dissociative electron capture by LaS yielding La⁻ + S in the gas phase was studied in r²SCAN-D4//ωB97X-D3(BJ) (remark: not checked against measurements; an atom's spin-orbit lowering may be too small), where its 0 K thermochemical limit for the reaction equals 5.30 eV. Within HISS + transition-state theory with a kT/h prefactor, a normal As-As bond close to the interface between Al2O3 and the As-terminated In0.5Ga0.5As(001) surface (1.2 Å into the In0.5Ga0.5As from interface 1, the upper As-terminated (001) face of In0.5Ga0.5As against Al2O3, total charge +1, reaction: among the atoms of As-H-As, a step that breaks As-As and As-H and forms As-As, O-H and Al-O) (remark: one path at one site in one model; a more direct path may be much lower; more than one step, with one saddle converged; not checked against measurements) is found to have a log10 of the forward rate constant (s⁻¹) from the ZPE-corrected barrier at 125 °C of -20.7 and a log10 of the forward rate constant (s⁻¹) from the ZPE-corrected barrier at 400 °C of -6.8. Within r²SCAN+rVV10, one Kr atom in organosilicate glass (SiCOH) with two methyl groups to three Si (modelled as Si27C18O45H54) (at one cell's bottleneck, centred 1.93 Å from the nearest atom of the undisturbed glass, closest contact Kr to H 2.76 Å) (remark: the glass is a bond-switching model) is found to have a jump length across the barrier of 1.6 Å, a largest shift in position of a glass atom from before to after the hop of 1.7 Å, a ΔE‡ for that one hop from the shallower to the deeper site (coarser settings) of 0.02 eV and a barrier height of that single hop above the lower of its two minima, at coarser numerical settings of 0.14 eV. Within rev-vdW-DF2, an adsorbed layer of N(CH3)2 on Si-terminated NbSi2(10-12) (lateral cell area: 1.53 nm²) (remark: not checked against measurements) is found to have a Ē_f per adsorbate (θ = 0.7 nm⁻², zero of energy: CH4(g), NH3(g), H2(g)) of 0.54 eV, a Ē_f per adsorbate (θ = 2.0 nm⁻², zero of energy: CH4(g), NH3(g), H2(g)) of 0.58 eV, a Ē_f per adsorbate (θ = 3.3 nm⁻², zero of energy: CH4(g), NH3(g), H2(g)) of 0.86 eV and a Ē_f per adsorbate (θ = 3.9 nm⁻², zero of energy: CH4(g), NH3(g), H2(g)) of 0.94 eV. gaseous OsI4⁺ (doublet, cation of: osmium tetraiodide) was studied in PBE0-D3(BJ)//ωB97X-D3(BJ) (remark: the ion may have a lower form), where its Eel(quartet) − Eel(doublet) equals 0.20 eV. Within r2SCAN, an O atom (bonded to 3 In; 3.95 Å from the defect) (the higher in coupling of 2 such) at interstitial H (charge +1; as a hydroxyl; nearest metals In at 2.6 Å, In at 2.6 Å, In at 2.7 Å, In at 3.1 Å and In at 3.3 Å) in amorphous In2O3 (remark: such values missed their lab check; a learned potential made the glass) is found to have a ¹⁷O quadrupolar coupling constant C_Q of 5.24 MHz and an electric field gradient asymmetry parameter of 0.67. the HfI3 + SiH3I abstraction channel of the gas-phase HfI4 + SiH3 reaction was studied in r²SCAN-D4//ωB97X-D3(BJ) (remark: the same calculation in ωB97M-V missed its lab check on activation energies; the saddle lies below the separated products; a lower saddle may exist; strong spin-orbit coupling is left out), where its enthalpy of activation at 298 K (doublet pathway, from separated reactants) equals 46.4 kJ/mol. Within optB88-vdW//r²SCAN+rVV10, the reaction O-H* + MoCl5 → O-MoCl4* + HCl at a full inhibitor layer of phenol (bound by phenol + OH* → C6H5O* + H2O; 3.6 per nm²) on amorphous Al2O3 with 7.2 OH per nm² (1.11 nm² cell) (remark: not checked against measurements; one patch of a glass that a learned potential made; the slab has a lower form) is found to have a reaction energy to the adsorbed products, relative to the separated reactants of 1.19 eV and a ΔE_rxn (separated reactants → separated products) of -0.27 eV.